[r2SCAN meta-GGA] tetragonal Cs8Ta6O19 [I4/m]: effective mass of electrons = 0.78 mₑ
[r2SCAN meta-GGA] Tl4Mo5O17 [P-1]: effective mass of electrons = 14.00 mₑ
[r2SCAN+rVV10] monoclinic C9H16O5Si2 [C2/c]: effective mass of electrons = 1.20 mₑ
[r2SCAN meta-GGA] KYO2 [P63/mmc]: effective mass of electrons = 0.78 mₑ
[r2SCAN+rVV10] CsKTe [P4/nmm]: effective mass of electrons = 0.28 mₑ
[r2SCAN+rVV10] monoclinic Sc2BrCl2 [C2/m]: effective mass of electrons = 2.40 mₑ
[r2SCAN meta-GGA] coesite (SiO2) [C2/c]: effective mass of electrons = 0.48 mₑ; vs experiment: SiO2 (amorphous): electron mass 0.5 m_e (film, tunnelling effective mass, thermally grown thin oxide, Fowler-Nordheim tunnelling)
[r2SCAN meta-GGA] tetragonal Cu2Se [P43212]: effective mass of electrons = 0.28 mₑ
[r2SCAN+rVV10] SiP2S6 [R3]: effective mass of electrons = 0.50 mₑ
[r2SCAN+rVV10] triclinic C8H11Cl2N3O4 [P-1]: effective mass of electrons = 2.70 mₑ
[r2SCAN+rVV10] monoclinic BSeF [C2/m]: effective mass of electrons = 0.41 mₑ
[r2SCAN+rVV10] monoclinic CsLiMgS2 [C2/m]: effective mass of electrons = 0.42 mₑ
[r2SCAN meta-GGA] rhombohedral Rb2HgZr3O8 [R3m]: effective mass of electrons = 0.59 mₑ
[r2SCAN meta-GGA] orthorhombic BaCaZnO3 [Cmcm]: effective mass of electrons = 0.43 mₑ
[r2SCAN meta-GGA] monoclinic K6H2ClF3 [C2/m]: effective mass of electrons = 0.90 mₑ
[r2SCAN meta-GGA] monoclinic La2ScAlO6 [P21/c]: effective mass of electrons = 4.30 mₑ
[r2SCAN+U] tetragonal Ba2CoSbO6 [I4/mmm]: effective mass of electrons = 8.60 mₑ
[r2SCAN meta-GGA] monoclinic Sr3PdIrO6 [C2/c]: effective mass of electrons = 22.00 mₑ
[r2SCAN+rVV10] rhombohedral ordered In0.5Al0.5Sb [R3m]: effective mass of electrons = 0.15 mₑ
[r2SCAN+U+rVV10] trigonal BaCaMn2Cl8 [P-3]: effective mass of electrons = 2.00 mₑ
[r2SCAN+rVV10] triclinic C14H14MoO6 [P-1]: effective mass of electrons = 22.00 mₑ
[r2SCAN meta-GGA] Rb2RaCd2O4 [C2/m]: effective mass of electrons = 0.42 mₑ
[r2SCAN meta-GGA] trigonal BaMgMo2O8 [P-3m1]: effective mass of electrons = 5.90 mₑ
[r2SCAN+U] monoclinic Li3Mn3CrO8 [C2/m]: effective mass of electrons = 2.30 mₑ